DFT results

We ran r²SCAN on GdCo₃B₂ (P6/mmm) and found that its electrons per atom (filled shells, Gd 5d) is 2.3, its band centre from the Fermi level (filled shells, Gd 5d) is -2.93 eV, its electrons per atom (filled shells, Gd 4f) is 7.1, its band centre from the Fermi level (filled shells, Gd 4f) is -4.37 eV, its electrons per atom (filled shells, Co 3d) is 7.8 and its band centre from the Fermi level (filled shells, Co 3d) is -2.12 eV.
We ran r²SCAN on Fe2Rh6B (Fm-3m) and found that its electrons per atom (filled shells, Fe 3d) is 6.3, its band centre from the Fermi level (filled shells, Fe 3d) is -3.94 eV, its electrons per atom (filled shells, Rh 4d) is 8.3, its band centre from the Fermi level (filled shells, Rh 4d) is -2.96 eV, its electrons per atom (filled shells, B 2p) is 2.4 and its band centre from the Fermi level (filled shells, B 2p) is -5.35 eV.
When Ca₂CoSbO₆ (P2₁/c) is calculated with r²SCAN+U, the electrons per atom (filled shells, Co 3d) is 6.8, the band centre from the valence band top (filled shells, Co 3d) is -4.74 eV, the electrons per atom (filled shells, Sb 5s) is 0.7, the band centre from the valence band top (filled shells, Sb 5s) is -7.98 eV, the electrons per atom (filled shells, Sb 5p) is 1.1 and the band centre from the valence band top (filled shells, Sb 5p) is -4.54 eV.
When Tl₂Ti₂O₅ (C2/m) is calculated with r²SCAN, the electrons per atom (filled shells, O 2p) is 4.9 and the band centre from the valence band top (filled shells, O 2p) is -2.31 eV.
When BaRhZnIn2 (P4/mmm) is calculated with r²SCAN, the electrons per atom (filled shells, Ba 5p) is 5.9, the band centre from the Fermi level (filled shells, Ba 5p) is -14.19 eV, the electrons per atom (filled shells, Rh 4d) is 8.5, the band centre from the Fermi level (filled shells, Rh 4d) is -2.77 eV, the electrons per atom (filled shells, Zn 3d) is 10 and the band centre from the Fermi level (filled shells, Zn 3d) is -7.15 eV.
When IrZn₂ (P4/mmm) is calculated with r²SCAN, the electrons per atom (filled shells, Ir 5d) is 8.6, the band centre from the Fermi level (filled shells, Ir 5d) is -2.57 eV, the electrons per atom (filled shells, Zn 3d) is 10 and the band centre from the Fermi level (filled shells, Zn 3d) is -7.02 eV.
We ran r²SCAN+rVV10 on C₁₈H₁₅NO₃ (P1̄) and found that its electrons per atom (filled shells, N 2p) is 3.6 and its band centre from the valence band top (filled shells, N 2p) is -3.45 eV.
When YRh₂In (Fm3̄m) is calculated with r²SCAN, the electrons per atom (filled shells, Y 4d) is 2.1, the band centre from the Fermi level (filled shells, Y 4d) is -3.03 eV, the electrons per atom (filled shells, Rh 4d) is 8.4, the band centre from the Fermi level (filled shells, Rh 4d) is -2.58 eV, the electrons per atom (filled shells, In 5s) is 1.1 and the band centre from the Fermi level (filled shells, In 5s) is -6.51 eV.
We ran r²SCAN+U on V2O3 (P-1) and found that its electrons per atom (filled shells, V 3d) is 3.1, its band centre from the valence band top (filled shells, V 3d) is -2.50 eV, its electrons per atom (filled shells, O 2p) is 5.0 and its band centre from the valence band top (filled shells, O 2p) is -4.59 eV.
When Ca₃NiZn₂ (Pnma) is calculated with r²SCAN, the electrons per atom (filled shells, Ni 3d) is 9.2, the band centre from the Fermi level (filled shells, Ni 3d) is -1.64 eV, the electrons per atom (filled shells, Zn 3d) is 10 and the band centre from the Fermi level (filled shells, Zn 3d) is -7.35 eV.
We ran r²SCAN+rVV10 on BaAgTeF (P4/nmm) and found that its electrons per atom (filled shells, Te 5p) is 5.1, its band centre from the valence band top (filled shells, Te 5p) is -2.24 eV, its electrons per atom (filled shells, F 2p) is 5.7 and its band centre from the valence band top (filled shells, F 2p) is -5.38 eV.
When CoBi₃ (P2₁/c) is calculated with r²SCAN+rVV10, the electrons per atom (filled shells, Co 3d) is 8.0, the band centre from the Fermi level (filled shells, Co 3d) is -1.70 eV, the electrons per atom (filled shells, Bi 6s) is 1.9, the band centre from the Fermi level (filled shells, Bi 6s) is -11.01 eV, the electrons per atom (filled shells, Bi 6p) is 3.1 and the band centre from the Fermi level (filled shells, Bi 6p) is -3.09 eV.
We ran r²SCAN on ordered TiPtIn₀.₅Al₀.₅ (P6̄m2) and found that its electrons per atom (filled shells, Ti 3d) is 2.8, its band centre from the Fermi level (filled shells, Ti 3d) is -1.96 eV, its electrons per atom (filled shells, Pt 5d) is 9.0, its band centre from the Fermi level (filled shells, Pt 5d) is -3.99 eV, its electrons per atom (filled shells, In 5s) is 1.2 and its band centre from the Fermi level (filled shells, In 5s) is -6.83 eV.
When EuCu₅Al₇ (Imm2) is calculated with r²SCAN, the electrons per atom (filled shells, Eu 5d) is 2.5, the band centre from the Fermi level (filled shells, Eu 5d) is -2.89 eV, the electrons per atom (filled shells, Eu 4f) is 6.7, the band centre from the Fermi level (filled shells, Eu 4f) is -0.43 eV, the electrons per atom (filled shells, Cu 3d) is 9.7 and the band centre from the Fermi level (filled shells, Cu 3d) is -3.83 eV.
We ran r²SCAN+rVV10 on C₁₈H₁₂N₄O₄ (P1̄) and found that its electrons per atom (filled shells, N 2p) is 3.5 and its band centre from the valence band top (filled shells, N 2p) is -5.55 eV.
We ran r²SCAN on CrPd₄ (I4/m) and found that its electrons per atom (filled shells, Cr 3d) is 4.8, its band centre from the Fermi level (filled shells, Cr 3d) is -1.76 eV, its electrons per atom (filled shells, Pd 4d) is 9.3 and its band centre from the Fermi level (filled shells, Pd 4d) is -2.74 eV.
We ran r²SCAN on Cu6GeSi (P4/mmm) and found that its electrons per atom (filled shells, Cu 3d) is 9.7, its band centre from the Fermi level (filled shells, Cu 3d) is -3.58 eV, its electrons per atom (filled shells, Ge 4s) is 1.6, its band centre from the Fermi level (filled shells, Ge 4s) is -9.11 eV, its electrons per atom (filled shells, Ge 4p) is 3.4 and its band centre from the Fermi level (filled shells, Ge 4p) is -4.30 eV.
When Zr₃Fe₈Al (R3m) is calculated with r²SCAN, the electrons per atom (filled shells, Zr 4d) is 3.2, the band centre from the Fermi level (filled shells, Zr 4d) is -2.30 eV, the electrons per atom (filled shells, Fe 3d) is 6.8, the band centre from the Fermi level (filled shells, Fe 3d) is -2.40 eV, the electrons per atom (filled shells, Al 3p) is 2.6 and the band centre from the Fermi level (filled shells, Al 3p) is -3.23 eV.
We ran r²SCAN on CaLaMgGa (F-43m) and found that its electrons per atom (filled shells, Ga 4p) is 2.8 and its band centre from the Fermi level (filled shells, Ga 4p) is -1.45 eV.
When ScMgPtGa (F4̄3m) is calculated with r²SCAN, the electrons per atom (filled shells, Sc 3d) is 2.0, the band centre from the Fermi level (filled shells, Sc 3d) is -2.33 eV, the electrons per atom (filled shells, Pt 5d) is 9.1, the band centre from the Fermi level (filled shells, Pt 5d) is -3.48 eV, the electrons per atom (filled shells, Ga 4s) is 1.4 and the band centre from the Fermi level (filled shells, Ga 4s) is -6.64 eV.
We ran r²SCAN on VGeSb (P4/nmm) and found that its electrons per atom (filled shells, Sb 5s) is 1.6, its band centre from the Fermi level (filled shells, Sb 5s) is -9.75 eV, its electrons per atom (filled shells, Sb 5p) is 3.4 and its band centre from the Fermi level (filled shells, Sb 5p) is -3.70 eV.
When Ba₂Mg(BO₃)₂ (R3̄m) is calculated with r²SCAN, the electrons per atom (filled shells, Ba 5p) is 5.9, the band centre from the valence band top (filled shells, Ba 5p) is -10.67 eV, the electrons per atom (filled shells, B 2p) is 1.1, the band centre from the valence band top (filled shells, B 2p) is -4.17 eV, the electrons per atom (filled shells, O 2p) is 5.2 and the band centre from the valence band top (filled shells, O 2p) is -2.51 eV.
We ran r²SCAN on Ag2(NO3)Br (Pnma) and found that its electrons per atom (filled shells, Ag 4d) is 9.9, its band centre from the valence band top (filled shells, Ag 4d) is -2.02 eV, its electrons per atom (filled shells, N 2p) is 1.8, its band centre from the valence band top (filled shells, N 2p) is -8.91 eV, its electrons per atom (filled shells, Br 4p) is 5.5 and its band centre from the valence band top (filled shells, Br 4p) is -2.83 eV.
When C12H8Br2O (Ccc2) is calculated with r²SCAN+rVV10, the electrons per atom (filled shells, C 2p) is 2.8, the band centre from the valence band top (filled shells, C 2p) is -5.04 eV, the electrons per atom (filled shells, H 1s) is 0.7, the band centre from the valence band top (filled shells, H 1s) is -6.12 eV, the electrons per atom (filled shells, O 2p) is 4.3 and the band centre from the valence band top (filled shells, O 2p) is -5.32 eV.